Simulation summary

formula & space group & system & functional & remark & result \\
\hline
4H-SiC(0001), with one H on each top Si atom, after adsorbing 2.0 O per nm² & - & 0.98 nm² cell & RPBE//r²SCAN+rVV10 & a rebuilt layer, which a real surface needn't reach; on the hexagonally stacked one of this polytype's two terraces; r2SCAN+rVV10 missed its lab check on level shifts & shift of the vacuum level from the unmodified surface (against the potential deep in the slab) -0.28 eV \\
AlN & P63mc, hexagonal & ordered substitutional alloy with B occupying 1/8 of the Al sites, B4 parent lattice, cell formula Al7BN8, cell symmetry P3m1, total charge 0, tensile axis [0001], uniaxial stress conditions & RPBE & - & true tensile stress (at 8.8% tensile strain) 24.6 GPa \\
substitution step from [MoO2(OH)2(H2O)] + C3H6O3 to [MoO2(C3H5O3)(OH)(H2O)] + H2O in water & - & ligand, in any protonation state: L-lactate & r²SCAN-D4/SMD//B3LYP-D4 with no outer waters & not checked against measurements, and ωB97M-V/SMD's mean absolute error on binding constants is 8.1 log units & log10 of the equilibrium constant at 25 °C 1.9 \\
H diffusion toward the bulk at the Al(111) surface & - & θ_H = 2.0 atoms/nm², lowest surface minimum → lowest subsurface minimum ≤ 2.15 Å deep, tunneling excluded & r²SCAN+rVV10 + harmonic transition-state theory on rescaled rev-vdW-DF2 geometries and vibrations & - & log10 of the rate constant in s⁻¹ (200 °C) 6.8; log10 of the rate constant in s⁻¹ (300 °C) 7.9; log10 of the rate constant in s⁻¹ (400 °C) 8.7 \\
the first transition state in the aqueous cleavage of the Si-O bond of Si(OH)2-O in the ring Si(OH)2O(Si(OH)2O)2 (a cluster model of strained SiO2) by H3PO4 & - & 3 further explicit waters, etchant at 1 mol/L, associative path; at this point: Si-O forms and H transfer & ωB97M-V/SMD//B3LYP-D4 & - & Si-O Wiberg bond order (bond to the leaving group) 0.67; intrinsic atomic orbital charge on the central Si 1.90 e; intrinsic atomic orbital charge on the leaving O -1.02 e; Si-O Wiberg bond order (forming bond) 0.28 \\
α-cristobalite SiO2(101) surface with 2.4 OSi(CH3)3 and 2.4 OH groups per nm² & - & F atom (in C5H2F6O2; bonded to C; one of 6 alike) of reacted hexafluoroacetylacetone (enol) (turned into C6H5F6O2 (with CH3 from the slab, on Si)), surface concentration Γ = 0.61 nm⁻² & HSE06 ΔSCF on r²SCAN+rVV10 geometries & not checked against measurements; one of several forms of this termination; other products may be lower & core-level F 1s binding-energy shift (relative to F bonded to C in gaseous Hhfac, 1.34 Å from its heavy neighbour) -1.45 eV \\
excess Mo atom in non-crystalline Mo2C & - & initial guess: largest voids, structure relaxed, mean across sites & PBEsol on r²SCAN geometries & not checked against measurements; a learned potential made the glass & solution energy (against bulk Mo) 0.81 eV \\
substitutional H on an O site in amorphous gallium zinc oxide (Ga/Zn = 1/2) & - & averaged over 4 sites coordinated by 1 Ga and 2 Zn, EF at the CBM, referenced to ½O2 and ½H2 & HSE06 & a learned potential made the glass; not checked against measurements; some of its traps are shallow in r2SCAN, and may ionise in a larger cell & formation energy (charge -1) 4.34 eV \\
Σ3 (112)[1-10] symmetric tilt CSL boundary in CsCl-type NiAl with Al substituted by Sn & - & on an Al site at a distance of 1.3 Å from the grain boundary plane, 1 solute atom per 0.80 nm² of boundary & r²SCAN & not checked against measurements & segregation energy from a substitutional site in bulk NiAl (negative if bound) -0.10 eV \\
tetragonal MoSi2 & I4/mmm, tetragonal & cleavage fracture on (110) planes, C11b phase & r²SCAN & this method missed its lab check; leaves out plastic flow and lattice trapping & Griffith mode-I fracture toughness (lowest over the crack front's directions) 1.40 MPa m^0.5; Griffith mode-I fracture toughness (highest over the crack front's directions) 1.48 MPa m^0.5 \\
cubic MgO & Fm-3m, cubic & N–H defect pair (N_O–H_i), charge 0, C3v symmetry, local vibrational mode: the highest of 2, mainly a stretch of N-H & HSE06 at r²SCAN's lattice & - & harmonic wavenumber 3502 cm-1 \\
O atom loss from gas-phase SeOF2⁻ to give SeF2⁻ & - & - & ωB97M-V//ωB97X-D3(BJ) & not checked against measurements & dissociation energy at 0 K 4.31 eV \\